crystal, symmetry, case, theory, remark, result, lab value
BaBiO3, P-1, "Bi-site Te (site 2 of 2), on 1 of 6 sublattice sites", vdW-DF2, doubtful: it includes the strain energy of another functional's geometry, substitutional energy -0.89 eV, -
ZrRu17, P-6m2, far pair, HSE06, doubtful: it includes the strain energy of another functional's geometry, pair association energy (negative favors association) 0.106 eV, -
Nb2Rh9Zn, P4/mmm, "Nb-site Ti, 12.5% Ti doping", r2SCAN, -, a-axis length 3.848 Å; c 11.49 Å; average distance from the impurity site to the 12 nearest atoms 2.709 Å; atomic volume change ΔΩ/Ω0 -0.302 %, -
GeSi2Ti6, P-62m, -, SG4, -, calculated E_gap 0.00 eV, -
B6Ba, Pm-3m, -, HSE06, -, calculated widest band gap in the vicinity of the Fermi level 0.416 eV; calculated occupied-unoccupied gap 0.416 eV, -
O2Ti, P6_3/mmc, -, PBEsol, -, conduction-band effective mass 0.99 mₑ, "O2Ti (anatase, I41/amd): electron mass 1 m_e (single crystal)"
Ag2BaSrZn2, P-3m1, -, PET-OMAD-S (machine-learned potential), -, C44 16.19 GPa; Poisson's ratio (Voigt–Reuss–Hill average) 0.304; longitudinal acoustic velocity (polycrystalline average) 3.197 km s⁻¹; transverse sound velocity vt of the polycrystalline aggregate 1.698 km s⁻¹; elastic-constant Debye temperature TD 189.8 K, -
GeI4Pb, C2/m, -, HISS+SOC, -, calculated E_gap 2.43 eV, -